Formula & Space group & Functional & Bulk modulus K [GPa] \\
\hline
Pd3 Sr4 Zn1 & Pmm2, no. 25 & r2SCAN+rVV10 & 39 \\
NdIr2Si2 & P4/nmm & DFT-r2SCAN & 186 \\
Bi8 S3 & R-3m, no. 166 & r2SCAN+rVV10 & 37 \\
La3 N6 Ti2 & I4/mmm, no. 139 & DFT-r2SCAN & 163 \\